NaLi3Zr2N4 (P-3m1)
functional: DFT-r2SCAN
high-frequency dielectric constant ε∞: 6.75
lowest zone-centre optical mode frequency: 87 1/cm
highest zone-centre phonon wavenumber with the longitudinal-optical (LO) correction: 670 1/cm
lowest polar transverse optical phonon frequency ωTO: 101 1/cm
Δn(0): 3.59

Cd₃Li₂SiSb₄ (I4̄2m)
functional: DFT-r2SCAN
mass density: 5.26 g/cm³
formation energy with respect to competing phases: 54 meV per atom
E_coh per atom: 2.38 eV atom⁻¹

GaAsP2O8 (P1)
functional: r2SCAN, static, by perturbation theory
static powder d_eff: 1.26 pm/V
maximum static SHG coefficient for parallel polarizations: 2.42 pm/V

LiHg2TaF8 (C2/c)
functional: HSE06, of the electrons alone, at long wavelengths
optical anisotropy Δn: 0.216
optical index n: 1.537